First-principles data

Formula & Space group & Method & Result \\
\hline
Na2Cu2B12O21 & C2/c & r2SCAN+U & distance between the nearest boron and oxygen atoms 1.35 Å; distance between the nearest copper and oxygen atoms 1.95 Å; distance between the nearest sodium and oxygen atoms 2.33 Å \\
Rb₂Pa₂UTe₆ & C2/m & r2SCAN+rVV10 & distance between the nearest protactinium and tellurium atoms 3.11 Å; distance between the nearest uranium and tellurium atoms 3.15 Å; distance between the nearest rubidium and tellurium atoms 3.62 Å \\
CoNi$_{2}$Ir & #119 & r²SCAN & distance between the nearest cobalt and iridium atoms 2.53 Å; distance between the nearest cobalt and nickel atoms 2.53 Å; shortest Ni–Ni distance 2.53 Å \\
manganese pyrophosphate & #14 & r2SCAN+U & distance between the nearest phosphorus and oxygen atoms 1.52 Å; distance between the nearest manganese and oxygen atoms 2.13 Å \\
Ba$_{5}$InSe$_{6}$ & #12 & r2SCAN+rVV10 & distance between the nearest indium and selenium atoms 3.14 Å; distance between the nearest barium and selenium atoms 3.25 Å \\
C$_{20}$H$_{18}$F$_{8}$I$_{2}$N$_{4}$O$_{2}$ & #2 & r2SCAN+rVV10 & distance between the nearest carbon and iodine atoms 2.19 Å \\
Cs$_{2}$LiAu$_{3}$F$_{12}$ & #148 & r²SCAN & distance between the nearest gold and fluorine atoms 1.93 Å; distance between the nearest lithium and fluorine atoms 2.06 Å; distance between the nearest cesium and fluorine atoms 2.98 Å \\
MnFePt$_{14}$ & #38 & r²SCAN & distance between the nearest iron and platinum atoms 2.69 Å; distance between the nearest manganese and platinum atoms 2.70 Å; shortest Pt–Pt distance 2.73 Å \\
Au$_{12}$Zn$_{5}$Al$_{2}$ & #12 & r²SCAN & distance between the nearest gold and aluminum atoms 2.54 Å; distance between the nearest gold and zinc atoms 2.65 Å \\
Ag$_{2}$MgAlSe$_{4}$ & #82 & r2SCAN+rVV10 & distance between the nearest aluminum and selenium atoms 2.39 Å; distance between the nearest magnesium and selenium atoms 2.56 Å; distance between the nearest silver and selenium atoms 2.60 Å \\
PbSn$_{2}$Cl$_{6}$ & #14 & r2SCAN+rVV10 & distance between the nearest tin and chlorine atoms 2.66 Å; distance between the nearest lead and chlorine atoms 2.89 Å \\
La$_{6}$Ag$_{5}$Au & #65 & r²SCAN & distance between the nearest lanthanum and silver atoms 3.25 Å; distance between the nearest lanthanum and gold atoms 3.25 Å \\
Ba$_{2}$Rh$_{2}$Sn$_{3}$ & #12 & r²SCAN & distance between the nearest rhodium and tin atoms 2.70 Å; distance between the nearest barium and rhodium atoms 3.30 Å \\
Co$_{2}$GeF$_{8}$ & #2 & r2SCAN+U & distance between the nearest germanium and fluorine atoms 1.80 Å; distance between the nearest cobalt and fluorine atoms 2.00 Å \\
NaAgCuF5 & C2/c & r²SCAN & distance between the nearest copper and fluorine atoms 1.90 Å; distance between the nearest silver and fluorine atoms 2.21 Å; distance between the nearest sodium and fluorine atoms 2.28 Å \\
Cs$_{3}$TlPu$_{2}$Cl$_{9}$ & #12 & r2SCAN+rVV10 & distance between the nearest plutonium and chlorine atoms 2.71 Å; distance between the nearest thallium and chlorine atoms 2.97 Å; distance between the nearest cesium and chlorine atoms 3.44 Å \\
Sr$_{2}$NiRh$_{3}$Sn$_{4}$ & #115 & r²SCAN & distance between the nearest nickel and tin atoms 2.60 Å; distance between the nearest rhodium and tin atoms 2.60 Å; distance between the nearest strontium and nickel atoms 3.41 Å \\
C$_{13}$H$_{10}$Cl$_{5}$NO & #2 & r2SCAN+rVV10 & distance between the nearest hydrogen and oxygen atoms 1.03 Å; distance between the nearest carbon and hydrogen atoms 1.08 Å; distance between the nearest carbon and oxygen atoms 1.33 Å; distance between the nearest carbon and nitrogen atoms 1.34 Å; shortest C–C distance 1.38 Å; distance between the nearest carbon and chlorine atoms 1.71 Å \\
Ce$_{4}$MoO$_{10}$ & #166 & r2SCAN+U & distance between the nearest molybdenum and oxygen atoms 2.09 Å; distance between the nearest cerium and oxygen atoms 2.32 Å \\
Zr$_{2}$CSe & #160 & r²SCAN & distance between the nearest zirconium and carbon atoms 2.30 Å; distance between the nearest zirconium and selenium atoms 2.79 Å \\
Pd7AgSe2 & I4/mmm & r²SCAN & distance between the nearest palladium and selenium atoms 2.51 Å; distance between the nearest palladium and silver atoms 2.83 Å; shortest Pd–Pd distance 2.83 Å \\
NaLiHgO$_{2}$ & #156 & r²SCAN & distance between the nearest lithium and oxygen atoms 1.95 Å; distance between the nearest mercury and oxygen atoms 2.18 Å; distance between the nearest sodium and oxygen atoms 2.32 Å \\
SrPb$_{2}$MgCl$_{8}$ & #10 & r2SCAN+rVV10 & distance between the nearest magnesium and chlorine atoms 2.53 Å; distance between the nearest strontium and chlorine atoms 2.85 Å; distance between the nearest lead and chlorine atoms 2.87 Å \\
HfNiPtIn & #216 & r²SCAN & distance between the nearest hafnium and nickel atoms 2.78 Å; distance between the nearest hafnium and platinum atoms 2.78 Å; distance between the nearest nickel and indium atoms 2.78 Å \\